Calculations on LiCu3Be2 [P4/mmm] with r²SCAN yield a volumetric mass density of 5.63 g/cm³, a cohesive energy per atom of 3.54 eV atom⁻¹ and a N(EF) of 0.227 per eV per atom.
Calculations on Zn₂PCl [Pna2₁] with r²SCAN+rVV10 yield a volumetric mass density of 3.80 g/cm³, an energy above the convex hull of competing phases of 24 meV atom⁻¹ and a cohesive energy per atom of 2.73 eV atom⁻¹.
With GGA-PBEsol, we obtain for Mg2PdGa [P63/mmc] a volumetric mass density of 5.26 g/cm³ and a N(EF) of 0.29 per eV per atom.
With GGA-PBE, we obtain for CsGaSn₅ [I4̄m2] a volumetric mass density of 5.03 g/cm³, an energy above the convex hull of competing phases of 53 meV atom⁻¹, a cohesive energy per atom of 2.85 eV atom⁻¹ and a N(EF) of 0.27 per eV per atom.
With r²SCAN, we obtain for AcPtSb [F-43m] a volumetric mass density of 10.38 g/cm³, an energy above the convex hull of competing phases of 152 meV atom⁻¹, a cohesive energy per atom of 5.09 eV atom⁻¹ and a N(EF) of 0.00 per eV per atom.
With r²SCAN+rVV10, we obtain for tin antimonide (SnSb) [R3m] a volumetric mass density of 6.96 g/cm³, an energy above the convex hull of competing phases of 34 meV atom⁻¹, a cohesive energy per atom of 3.11 eV atom⁻¹ and a N(EF) of 0.46 per eV per atom. Experimentally, SnSb (B1, Fm-3m) has a density of 6.94 g/cm³.
Calculations on rock-salt mercury polonide with r²SCAN+rVV10 yield a volumetric mass density of 11.41 g/cm³, an energy above the convex hull of competing phases of 56 meV atom⁻¹, a cohesive energy per atom of 1.58 eV atom⁻¹ and a N(EF) of 0.60 per eV per atom. When HgPo (Fm-3m) is measured, the density is 11.1 g/cm³ (halite type).
Calculations on Ba₂LuCuO₄ [P4/mmm] with r²SCAN yield a volumetric mass density of 6.49 g/cm³, an energy above the convex hull of competing phases of -3 meV atom⁻¹ and a cohesive energy per atom of 5.70 eV atom⁻¹.
Calculations on AuAlGeSe₄ [Pccm] with r²SCAN yield a volumetric mass density of 5.19 g/cm³, an energy above the convex hull of competing phases of 12 meV atom⁻¹ and a cohesive energy per atom of 3.51 eV atom⁻¹.
Calculations on Ba7Ca [Im-3m] with r²SCAN yield a volumetric mass density of 3.37 g/cm³, a cohesive energy per atom of 2.03 eV atom⁻¹ and a N(EF) of 1.08 per eV per atom.
Calculations on cesium metagermanate (Cs₂GeO₃) [Cmcm] with r²SCAN yield a volumetric mass density of 4.79 g/cm³, an energy above the convex hull of competing phases of 35 meV atom⁻¹ and a cohesive energy per atom of 4.15 eV atom⁻¹.
Calculations on BaYCuTe₃ [Cmcm] with r²SCAN+rVV10 yield a volumetric mass density of 6.03 g/cm³, an energy above the convex hull of competing phases of -34 meV atom⁻¹ and a cohesive energy per atom of 4.52 eV atom⁻¹.